the intermediate in the aqueous cleavage of the Hf-O bond of HfF3-OSi(OH)3 (a cluster model of a silicate of Hf) by HF with H3O⁺ (3 further explicit waters, etchant at 1 mol/L, its parts already together, a path on which the metal first binds the new group; at this point: with the bond whole and a new group other than water on the metal) was studied in ωB97M-V/SMD//B3LYP-D4, where its Wiberg bond index of the Hf–O bond to the leaving group equals 0.31, its IAO charge on the central Hf atom equals 1.93 e and its IAO partial charge of the leaving oxygen atom equals -0.85 e.

the fourth transition state in the aqueous cleavage of the Hf-O bond of Hf(OH)2F-OHf(OH)3 (a cluster model of HfO2) by H2O2 (keeping its O-O bond) (3 further explicit waters, etchant at 1 mol/L, a path on which the metal first binds the new group; at this point: Hf-O breaks) was studied in ωB97M-V/SMD//B3LYP-D4, where its Wiberg bond index of the Hf–O bond to the leaving group equals 0.06, its IAO charge on the central Hf atom equals 1.76 e and its IAO partial charge of the leaving oxygen atom equals -0.83 e.

the first transition state (TS1) for HF₂⁻ attack on Hf(OH)F₂-OHf(OH)₃ (a cluster representing HfO₂) leading to Hf–O bond rupture in water (3 further explicit waters, etchant at 1 mol/L, a path on which the metal first binds the new group; at this point: Hf-F forms and H transfer) was studied in ωB97M-V/SMD//B3LYP-D4, where its Wiberg bond index of the Hf–O bond to the leaving group equals 0.47, its IAO charge on the central Hf atom equals 1.86 e, its IAO partial charge of the leaving oxygen atom equals -0.82 e and its Hf-F WBO (bond being formed) equals 0.06.

the first transition state in the aqueous cleavage of the Hf-O bond of Hf(OH)3-OZr(OH)3 (a cluster model of doped or mixed HfO2) by F⁻ (3 further explicit waters, etchant at 1 mol/L, a path on which the metal first binds the new group; at this point: Hf-F forms) was studied in ωB97M-V/SMD//B3LYP-D4, where its Wiberg bond index of the Hf–O bond to the leaving group equals 0.46.

Within ωB97M-V/SMD//B3LYP-D4, the first transition state for Hf-O bond cleavage by F⁻ in the HfO₂ cluster model Hf(OH)₃-OHf(OH)₃ in water (2 further explicit waters, etchant at 1 mol/L, a path on which the metal first binds the new group; at this point: Hf-F forms) is found to have a Wiberg bond index of the Hf–O bond to the leaving group of 0.79, an IAO charge on the central Hf atom of 1.74 e, an IAO partial charge of the leaving oxygen atom of -0.89 e and a Hf-F WBO (bond being formed) of 0.11.